Computed values

r²SCAN predicts that calcium hafnium niobium antimonide (Ca<sub>2</sub>HfNbSb<sub>4</sub>) in #10 has a formation energy of -0.71 eV atom⁻¹. SevenNet-l3i5+D3(BJ) (machine-learned potential) predicts that WMo<sub>3</sub>Se<sub>4</sub>Te<sub>4</sub> in #156 has a volume per atom of 22.1 Å3/atom.